First-principles data

1. low-density amorphous SiO₂, one HCl molecule, at one supercell's bottleneck, ringed by 9 Si and 9 O atoms and centred 2.44 Å from the nearest atom of the empty host, with a closest H–O contact of 1.67 Å: transition-state theory on r²SCAN+rVV10 (remark: not checked against measurements; the glass is a bond-switching model; the top is approximate, as no saddle converged; uncertain by an order of magnitude or more; a real film may be far more permeable) decimal logarithm of the permeability P (mol m⁻¹ s⁻¹ Pa⁻¹) of that simulation cell in the dilute-gas limit at 200 °C -14.9, decimal logarithm of the permeability P (mol m⁻¹ s⁻¹ Pa⁻¹) of that simulation cell in the dilute-gas limit at 400 °C -14.9, decimal logarithm of the permeability P (mol m⁻¹ s⁻¹ Pa⁻¹) of that simulation cell in the dilute-gas limit at 900 °C -14.8